Task: estimate the v2-sregTM result for tetragonal GaAgSr$_2$ (P4/mmm, #123) (remark: doubtful).
Answer: average electron speed at the Fermi level 3.899 10⁵ m/s

Task: estimate the r²SCAN result for the (100) face of tetragonal BiAu$_2$BaSb (P4/nmm, #129) (4.9 Å thick film).
Answer: density of states within about 0.2 eV of the Fermi energy 0.248 states/eV per atom

Q: What does r²SCAN give for As1 Li1 Rb2 (#63)?
A: The lattice parameter along the a axis is 10.61 angstrom, the b is 8.233 angstrom and the c-axis length is 6.209 angstrom.

Task: estimate the HSE result for the (100) face of tetragonal Al$_2$Pt$_5$Mg (I4/mmm, #139) (6.0 Å thick film).
Answer: calculated energy band gap 0.00 eV